{"compound": "interstitial O near the interface of amorphous HfO2 on amorphous In3GaZn2O8", "system": "4.3 Å into the amorphous In3GaZn2O8 from interface 2, bonded to 2 In + 2 Zn at charge +2, bonded to 3 In + 1 Zn at charge -2", "method": "HSE06 hybrid DFT", "remark": "one site in one model; includes a wider rearrangement of the stack; the defect moves or rebonds away from this site; not converged with the cell's size; this method missed its lab check", "U_eff (q = 0) [eV]": 0.45}
{"compound": "ZnInGaO4", "space_group": "R3m", "system": "Ce on In's site, ordered model, charge +1, no free-carrier scattering, 1e20 defects/cm³", "method": "HSE06 (partly with r²SCAN force constants) + T-matrix and Boltzmann transport", "remark": "the same calculation in r2SCAN missed its lab check on dopants that give free carriers; the defect's scattering is probably a little low; the real, disordered material conducts heat much less well", "in-plane (⊥ c) lattice thermal conductivity at 300 K [W/(m·K)]": 25.5, "c-axis lattice thermal conductivity κL at 300 K [W/(m·K)]": 16.8}